Simulation summary

1. PtVO4 (P21/m): r2SCAN+U volume per atom 11.1 Å^3/atom
2. CsAl3GeSb2 (P42/mmc), temperature: 300: r2SCAN lattice thermal conductivity along the most conductive direction at room temperature (BTE, r2SCAN) 1.83 W m-1 K-1, mean κ_lat at room temperature with no phonon–isotope scattering (r2SCAN phonon BTE) 1.66 W m-1 K-1, relative weight of four-phonon processes in the scattering of heat-conducting phonons at room temperature (r2SCAN Boltzmann transport) 19.3 %, r2SCAN BTE mean free path Λ50 at 50% thermal conductivity accumulation at room temperature 8.9 nm, BTE-calculated LTC along the a axis at room temperature using r2SCAN 1.55 W m-1 K-1, r2SCAN lattice thermal conductivity κL in the b direction at room temperature from the phonon Boltzmann equation 1.55 W m-1 K-1
3. fergusonite yttrium orthoniobate: r2SCAN+rVV10 crystallographic density Dx 5.58 g/cm3, ΔE vs. competing phases -118 meV atom⁻¹, cohesive energy 7.27 eV per atom; vs lab value: density 5.57 g/cm³ (β-fergusonite, calculated from cell)
4. Na2SbAsSe4 (P1): at 0 K, r2SCAN+rVV10 maximum clamped Pockels coefficient r^S 30.36 pm/V, largest product of refractive index cubed and clamped Pockels coefficient 876.3 pm/V, clamped (n³r/ε)_max with ε along the field 56.55 pm/V
5. Ni4TaNb4Sb3O24 (Cmm2): r2SCAN+U with the gap of HSE06, with independent particles extinction coefficient κ of the film at a wavelength of 193 nm 1.14, n (film, λ = 193 nm) 2.18
6. Be10O7N2 (R3m): DD-RSH-CAM calculated difference between the lowest direct and fundamental band gaps (E_dir − Eg) in DD-RSH-CAM 0.98 eV
7. tungsten rhenium boride WReB (P4/mbm): r2SCAN crystallographic density Dx 17.79 g/cm3, ΔE vs. competing phases 43 meV atom⁻¹, cohesive energy 7.43 eV per atom, DOS(EF) 0.46 per eV per atom
8. intermetallic ScFePt2 (P4/mmm): r2SCAN bulk modulus 177 GPa